Calculated properties

* monoclinic HfO2 (space group P21/c), Sc on Hf's site next to W on Hf's site, charge +2, spin 1/2, about C1 symmetry, nucleus: Hf with 7 O at 2.03 to 2.20 Å, 2.14 Å from the atom with the most spin: HSE06 (remark: the isotropic part lacks core polarization) ¹⁷⁷Hf isotropic hyperfine parameter a_iso -18.6 MHz, ¹⁷⁷Hf anisotropic hyperfine parameter b (A∥ = a + 2b) -0.80 MHz
* the first transition state in the aqueous cleavage of the Si-N bond of Si(OH)3-NHSi(NH2)3 (a cluster model of silicon nitride) by HF with H3O⁺, 3 further explicit waters, etchant at 1 mol/L, its parts already together, associative path; at this point: Si-F forms: ωB97M-V/SMD//B3LYP-D4 Wiberg bond index of the Si–N bond to the leaving group 0.69, IAO charge on the central Si atom 1.89 e, leaving-nitrogen IAO charge -1.19 e, Wiberg bond order of the Si–F bond being formed 0.19
* Co (space group P6_3/mmc, hexagonal), (0001)[1-100] shear at a constant hydrostatic pressure of 8 GPa, other stress components relaxed, stress and strain relative to the hydrostatic state: PBEsol Cauchy shear stress τ under 14% shear deformation 4.73 GPa
* elementary step SiF2N(CH3)2* → SiFN(CH3)2* + F* at the Si/Ti-terminated (0001) surface of Ti5Si3: RPBE//rev-vdW-DF2 (remark: not checked against measurements; the program warned about an electronic state) Δ_rE for separately adsorbed species -0.63 eV
* amorphous multicomponent oxide with In, Ga and Zn cations in a mole ratio of 2:3:1, Ga atom (bonded to 4 O; 3.50 Å from the defect) at an O vacancy with one H 2.1 Å away (charge -1; as H on metal; the missing O was bonded to 1 In and 2 Ga; the metals nearest to the vacant site are Ga at 1.6 Å, Ga at 1.6 Å, In at 2.3 Å, Ga at 3.5 Å and Ga at 3.8 Å): LAK on r2SCAN geometries (remark: such values missed their lab check; a learned potential made the glass; metals trap two of the electrons, and in HSE06 such forms are almost never as stable as charge +1) ⁷¹Ga C_Q 10.3 MHz
* HfSiO4 (space group I41/amd), Al on Si's site next to Si on Hf's site, in its lowest form at each charge: HSE06 (remark: the pair may not be bound; not checked against measurements) (2−/3−) triple acceptor level above the valence band 5.88 eV, shift per unit pressure of the (-2/-3) defect level measured from the valence band edge, E_T − E_V 52 meV/GPa, pressure coefficient of E_C − ε(-2/-3) -27 meV/GPa
* interstitial O near the a-HfO2/a-InGa3Zn2O8 interface, 0.2 Å into amorphous InGa3Zn2O8 from interface 1, bonded to 1 Hf + 1 O + 1 Zn at charge 0 and to 1 Hf + 1 In + 1 Zn at charge -2: HSE06 (remark: one site in one model; this method missed its lab check) A_iso(17O) of the atom with the highest spin population, q = -1 -53.0 MHz
* an O vacancy in amorphous In-Hf oxide (In:Hf = 5:1), mean over sites: DD-PBE0 (remark: a learned potential made the glass; leaves out levels buried in the valence band, so may be too shallow; some of its traps are shallow in r2SCAN, and may ionise in a larger cell) position of the filled Kohn-Sham defect state relative to the CBM, q = 0 -1.71 eV
* (001)-oriented polar orthorhombic Hf0.5Zr0.5O2 (space group Pca2_1) between short-circuited (110)-oriented tungsten electrodes, 8 cation planes thick, ordered alloy, bcc W strained to fit the film, single domain, polarization counted from cubic fluorite, with Sn in place of all the outermost cations at its top interface, polarized toward the top interface, at the interface that the polarization points away from: r2SCAN+rVV10 (remark: not checked against measurements; an interface reacted) density of atomic contacts across the interface between film-side Hf and electrode-side W 13.9 per nm², length of the shortest contact between hafnium in the film and tungsten in the electrode 2.95 Å, average length of interfacial contacts between Hf atoms of the film and W atoms of the electrode 3.49 Å
* amorphous gallium-zinc oxide (1:1 Ga:Zn), O atom (bonded to 1 Ga and 3 Zn; 2.95 Å from the defect) at an O vacancy holding two H (charge 0; as two H on metals; the missing O was bonded to 2 Ga and 1 Zn; nearest metals Ga at 1.8 Å, Ga at 2.1 Å, Zn at 2.1 Å, Ga at 3.5 Å and Zn at 3.7 Å): HSE06 on r2SCAN geometries (remark: such values missed their lab check; a learned potential made the glass) C_Q(¹⁷O) 3.42 MHz
* germanium vacancy (V_Ge) near the interface of SiO2 with (001)-oriented Si0.5Ge0.5 biaxially strained to match silicon, z = 9.1 Å into Si0.5Ge0.5, with z = 0 at interface 2, site surrounded by 2 Ge and 2 Si nearest neighbours: HISS (remark: one site in one model; one charge is only metastable; a nearby site is lower; a lower state of another sort isn't counted; not converged with the cell's size; the same calculation in HSE06 missed its lab check) ε(-2/-3) − E_VBM, Si0.5Ge0.5 1.24 eV
* short-circuited capacitor of (001)-oriented monoclinic ZrO2 (space group P21/c) with (110)-oriented iridium electrodes, 8-cation-plane film at the polar phase's lattice, twofold axis a ∥ the polar phase's long axis, fcc Ir strained to fit the film, abrupt single-domain: RPBE on r2SCAN+rVV10 geometries (remark: not checked against measurements) through-thickness electric field in the film (absolute value) 0.0 MV/cm